First-principles data

When KAlMo2O8 (potassium aluminium molybdate) [No. 148] is calculated with G0W0 with the Bethe-Salpeter equation (from r²SCAN), the computed optical energy gap from BSE on top of G0W0 is 4.39 eV, the G0W0-BSE energy of the first direct exciton is 4.40 eV and the computed binding energy of the exciton associated with the optical gap is 2.39 eV.